Formula  Case  Theory  Remark  Et − EV (+2/+1, ML WSe₂) [eV]
V_O near the a-HfO₂/1L-WSe₂ interface  at a depth of 6.3 Å in amorphous HfO₂ from interface 2, 3-fold coordinated by Hf  r2SCAN+rVV10  one site in one model; one charge is only metastable; the defect moves or rebonds away from this site; not converged with the cell's size; a lower structure may be missing; the same calculation in HSE06 missed its lab check  3.62